Calculated properties

We ran HSE06 with spin–orbit coupling on a Si<sub>0.03125</sub>Ge<sub>0.96875</sub>/Si<sub>0.15625</sub>Ge<sub>0.84375</sub> heterostructure, pseudomorphic on Si(001) and found that its band offset CBM(Si<sub>0.15625</sub>Ge<sub>0.84375</sub>) − CBM(Si<sub>0.03125</sub>Ge<sub>0.96875</sub>) is -0.0614 eV, its band offset VBM(Si<sub>0.03125</sub>Ge<sub>0.96875</sub>) − VBM(Si<sub>0.15625</sub>Ge<sub>0.84375</sub>) is 0.131 eV, its theoretical E<sub>g</sub>(Si<sub>0.03125</sub>Ge<sub>0.96875</sub>) is 0.483 eV and its theoretical E<sub>g</sub>(Si<sub>0.15625</sub>Ge<sub>0.84375</sub>) is 0.552 eV.
When the cubic ZrOS(110)/cubic GaAs(110) heterojunction is calculated with r²SCAN+rVV10 with HSE06 band edges, the band offset VBM(ZrOS) − VBM(GaAs) is -2.03 eV and the band offset CBM(ZrOS) − CBM(GaAs) is 0.143 eV.
We ran r²SCAN+rVV10 with HSE06 band edges on the SiC(110) [F-43m]/rhombohedral Bi<sub>2</sub>Te<sub>2</sub>S(0001) heterojunction, lattice match 2 and found that its band offset VBM(SiC) − VBM(Bi<sub>2</sub>Te<sub>2</sub>S) is -0.916 eV and its band offset CBM(SiC) − CBM(Bi<sub>2</sub>Te<sub>2</sub>S) is 1.07 eV.
We ran r²SCAN+rVV10 with HSE06 band edges on the orthorhombic YCrO<sub>3</sub>(110)/TiO<sub>2</sub>(101) [P4<sub>2</sub>/mnm] heterojunction and found that its band offset VBM(YCrO<sub>3</sub>) − VBM(TiO<sub>2</sub>) is -0.121 eV and its band offset CBM(YCrO<sub>3</sub>) − CBM(TiO<sub>2</sub>) is 0.937 eV.
When P63/mmc Ti(0001) on R-3m Ba3As2O8(0001) is calculated with r²SCAN+rVV10 (remark: this method failed a lab check: work of separation), the interface separation energy is 0.956 J m-2.
When a film of tetragonal XeF<sub>2</sub>(211) on cubic BaSnO<sub>3</sub>(100), lattice match 2 is calculated with r²SCAN+rVV10, the interface separation energy is 0.566 J m-2, the closest atomic contact across the interface is 2.14 angstrom and the interfacial dipole shift is -0.607 eV.
When a film of tetragonal PrOI(001) on rhombohedral RbNdS<sub>2</sub>(10-14) is calculated with r²SCAN+rVV10, the interface separation energy is 0.220 J m-2, the closest atomic contact across the interface is 3.74 angstrom and the interfacial dipole shift is 0.0428 eV.
We ran r²SCAN+rVV10 on a film of cubic Al(110) on orthorhombic Cu<sub>2</sub>ZnSiS<sub>4</sub>(010) and found that its closest atomic contact across the interface is 2.38 angstrom and its interfacial dipole shift is -0.356 eV.
When a film of trigonal Ta<sub>2</sub>C(0001) on cubic Cs<sub>2</sub>GeF<sub>6</sub>(111) is calculated with r²SCAN+rVV10, the closest atomic contact across the interface is 1.97 angstrom and the interfacial dipole shift is 2.87 eV.
When Fm-3m Cu(110) on P3121 GaPO4(10-12), fit 3 is calculated with r²SCAN+rVV10, the closest atomic contact across the interface is 1.92 angstrom and the interfacial dipole shift is -2.88 eV.
When tetragonal BeCdSn<sub>2</sub>P<sub>4</sub> [No. 82] is calculated with an estimate of the branch point (r²SCAN), the E<sub>BP</sub> − E<sub>VBM</sub> is 0.21 eV.
We ran r²SCAN+rVV10 on P42/mnm IrO2(101) on Fm-3m Li2O(111) and found that its closest atomic contact across the interface is 1.81 angstrom and its interfacial dipole shift is 2.72 eV.
We ran r²SCAN+rVV10 on a Pd(110) contact to 1L-MoSi<sub>2</sub>N<sub>4</sub> and found that its energy per unit area to separate the interface into unrelaxed slabs is 0.748 J m-2, its interlayer distance is 2.35 angstrom, its contact work function is 4.91 eV and its vacuum level with the sheet relative to that without it is -0.971 eV.
When a film of cubic LaSn<sub>3</sub>(110) on cubic AlAs(110) is calculated with r²SCAN+rVV10, the closest atomic contact across the interface is 2.72 angstrom and the interfacial dipole shift is -0.581 eV.
We ran r²SCAN+rVV10 on a film of orthorhombic Ti<sub>3</sub>B<sub>4</sub>(001) on cubic Rh(110) and found that its interface separation energy is 5.19 J m-2, its closest atomic contact across the interface is 2.19 angstrom and its Φ(Ti<sub>3</sub>B<sub>4</sub>) − Φ(Rh) is -0.836 eV.
When BL PdAsSe is calculated with r²SCAN+rVV10 (remark: this method failed a lab check: work of separation), the separation work is 0.448 J m-2.
When the tetragonal BaWO<sub>4</sub>(001)/tetragonal AlInAs<sub>2</sub>(001) [zincblende (100)] heterojunction is calculated with r²SCAN+rVV10 with HSE06 band edges, the band offset VBM(BaWO<sub>4</sub>) − VBM(AlInAs<sub>2</sub>) is -4.12 eV and the band offset CBM(BaWO<sub>4</sub>) − CBM(AlInAs<sub>2</sub>) is 0.700 eV.
When the tetragonal SnF<sub>4</sub>(001)/cubic Ge(100) heterojunction is calculated with r²SCAN+rVV10 with HSE06 band edges, the band offset VBM(SnF<sub>4</sub>) − VBM(Ge) is -6.03 eV and the band offset CBM(SnF<sub>4</sub>) − CBM(Ge) is -1.15 eV.
When monolayer SnS on ZrSiS is calculated with r²SCAN+rVV10 with HSE06 band edges (remark: this method failed a lab check: a barrier's change between two contacts, against spectra), the Schottky barrier Φ<sub>n</sub> is 1.61 eV and the Schottky barrier Φ<sub>p</sub> is 0.529 eV.
When a NiAl(110) coating on KBr(110) (rock salt structure) is calculated with r²SCAN+rVV10 (remark: this method failed a lab check: a work of adhesion's change between two substrates), the work of interfacial separation per unit area is 0.330 J m-2, the adhesion energy W<sub>ad</sub> (capped at twice the metal's surface energy) is 0.331 J m-2 and the θ<sub>c</sub> is 147 °.
We ran r²SCAN+rVV10 on a film of cubic Pt(111) on cubic MgCu<sub>2</sub>(111), lattice match 4 and found that its interface separation energy is 3.98 J m-2, its closest atomic contact across the interface is 2.45 angstrom and its Φ(Pt) − Φ(MgCu<sub>2</sub>) is 1.86 eV.
We ran r²SCAN+rVV10 with HSE06 band edges on the trigonal AgScSe<sub>2</sub>(0001)/trigonal La<sub>2</sub>O<sub>3</sub>(0001) heterojunction and found that its band offset VBM(AgScSe<sub>2</sub>) − VBM(La<sub>2</sub>O<sub>3</sub>) is 2.31 eV and its band offset CBM(AgScSe<sub>2</sub>) − CBM(La<sub>2</sub>O<sub>3</sub>) is -1.62 eV.
When a film of tetragonal SrO<sub>2</sub>(001) on trigonal La<sub>2</sub>O<sub>2</sub>S(0001) is calculated with r²SCAN+rVV10, the interface separation energy is 0.782 J m-2, the closest atomic contact across the interface is 2.60 angstrom and the interfacial dipole shift is -0.125 eV.
When a film of tetragonal NdOBr(001) on tetragonal MgGeAs<sub>2</sub>(100) is calculated with r²SCAN+rVV10, the interface separation energy is 0.338 J m-2, the closest atomic contact across the interface is 2.98 angstrom and the interfacial dipole shift is -0.113 eV.